r2SCAN predicts that rhombohedral Sc2In2Ga3N7 (scandium indium gallium nitride) [R3m] has an orientationally averaged effective hole mass (harmonic average) of 0.610 m0.
r2SCAN predicts that La4O4TeS [Cmmm] has an orientationally averaged effective hole mass (harmonic average) of 0.708 m0.
rVV10 gives trigonal Ga7AlS8 (gallium aluminum sulfide) [P3m1] an orientationally averaged effective hole mass (harmonic average) of 0.399 m0.
r2SCAN gives ZrSi5N8 [R-3m] an orientationally averaged effective hole mass (harmonic average) of 0.654 m0.
TM predicts that monoclinic Ba2SrTeS2 [Cm] has an orientationally averaged effective hole mass (harmonic average) of 0.530 m0.
r2SCAN predicts that tetragonal Ti2Pt2TlSb (titanium platinum thallium antimonide) [I-42d] has an orientationally averaged effective hole mass (harmonic average) of 0.658 m0.
PBEsol gives hexagonal KNbTe2 (potassium niobium telluride) [P-6m2] (remark: doubtful) an orientationally averaged effective hole mass (harmonic average) of 0.796 m0.
PBEsol gives tetragonal YZrTaO6 (yttrium zirconium tantalum oxide) [P4_2nm] an orientationally averaged effective hole mass (harmonic average) of 2.296 m0, a G_Hill of 86.21 GPa, an isotropic Young's modulus in the Voigt–Reuss–Hill (VRH) scheme of 226.1 GPa, a C11 of 246.6 GPa and a C12 of 176.7 GPa.
r2SCAN predicts that rhombohedral ScSbO3 [R3m] (remark: doubtful) has an orientationally averaged effective hole mass (harmonic average) of 1.730 m0.
PBEsol gives orthorhombic CsK4Cl5 (cesium potassium chloride) [Immm] (remark: doubtful) an orientationally averaged effective hole mass (harmonic average) of 1.224 m0.
TASK gives Na2YScTe4 [P2/m] an orientationally averaged effective hole mass (harmonic average) of 0.383 m0.
rSCAN gives monoclinic Cs2Ag2HfSe2S2 [C2] an orientationally averaged effective hole mass (harmonic average) of 0.869 m0.
PBEsol predicts that orthorhombic Mg2Zn3O5 (magnesium zinc oxide) [Imm2] has an orientationally averaged effective hole mass (harmonic average) of 1.207 m0, a G_Hill of 41.72 GPa, an isotropic Young's modulus in the Voigt–Reuss–Hill (VRH) scheme of 113.4 GPa, a ν_VRH of 0.359 and an isotropic aggregate V_P of 6.442 km s⁻¹.
mBJ predicts that tetragonal CsKPdH2 (cesium potassium palladium hydride) [I4mm] has an orientationally averaged effective hole mass (harmonic average) of 2.222 m0.
PBEsol predicts that triclinic AlPOTe3 [P1] has an orientationally averaged effective hole mass (harmonic average) of 0.648 m0, a G_Hill of 11.42 GPa, an isotropic Young's modulus in the Voigt–Reuss–Hill (VRH) scheme of 28.48 GPa, a highest Gamma-point phonon wavenumber of the calculated cell of 886.8 cm-1, a ν_VRH of 0.246 and an isotropic aggregate V_P of 2.747 km s⁻¹.
BEEF-vdW predicts that cubic SrCaAuSb (strontium calcium gold antimonide) [F-43m] has an orientationally averaged effective hole mass (harmonic average) of 0.138 m0, a G_Hill of 21.35 GPa, an isotropic Young's modulus in the Voigt–Reuss–Hill (VRH) scheme of 53.79 GPa, a C11 of 83.92 GPa and a C12 of 13.97 GPa.